DFT results

Task: estimate the r2SCAN+SOC result for Sc2Se2Te (Immm).
Answer: mean electron effective mass 0.59 electron masses

Task: estimate the r2SCAN+SOC result for Ti2Mn2Ru (R-3m) (remark: doubtful).
Answer: theoretical band gap 0.00 eV

Task: estimate the LDA result for GaTaO4 (Cmmm).
Answer: formation energy -2.80 eV per atom

Task: estimate the r2SCAN+rVV10 result for Rb2CrF5 (P4/mmm) ((001) plane strained biaxially by +4.5%).
Answer: net magnetic moment 0.00 μB per atom

Q: What does r2SCAN give for NbPt2SSe5 (P3m1)?
A: The density of states within about 0.2 eV of the Fermi level is 0.275 states/eV per atom.

Q: What does HSE06 give for ZnBiAsSe (R3m)?
A: The formation energy is -0.33 eV per atom.

Task: estimate the r2SCAN+D4 result for K2Mg2PBi (P4mm) (remark: doubtful).
Answer: hole mass (harmonic mean over directions) 0.524 m_e

Task: estimate the r2SCAN0 result for Hg3Mg3S5Te (P3m1).
Answer: volume 25.3 Å³ per atom